Compound	Case	Method	Remark	Isotropic ¹⁷⁷Hf hyperfine coupling a [MHz]	Axial ¹⁷⁷Hf hyperfine coupling b (A∥ = a + 2b) [MHz]
ferroelectric orthorhombic hafnium(IV) oxide	zirconium substituting for hafnium next to titanium substituting for hafnium (Zr_Hf–Ti_Hf), charge -2, spin 1, about C1 symmetry, nucleus: Hf with 7 O at 2.06 to 2.22 Å, 3.45 Å from the atom with the most spin	PBEsol on HSE06 geometries	hardly checked against measurements for such a metal; the electron may be partly the host's own; the isotropic part lacks core polarization	5.33	-0.26